Calculated properties

According to PBE+D3(BJ), monoclinic BiVS4 in P2/m, monoclinic (+0.75% uniaxial strain along [010]) (remark: doubtful) has a spin polarisation near the Fermi level of 29.07 %.
According to MACE-MPA-0 (machine-learned potential), AuCo2AlO4 in C2/m (remark: doubtful: it relaxed to a cell whose proportions differ from the given one's by over 8%) has a G_Hill of 39.58 GPa, a Hill-averaged Young's modulus of 103.5 GPa, a polycrystalline Poisson's ratio ν (Hill average) of 0.307, an isotropic aggregate V_P of 4.509 km s⁻¹, a S-wave velocity of the polycrystalline material of 2.377 km s⁻¹ and a θ_D from the mean sound velocity of 345.4 K.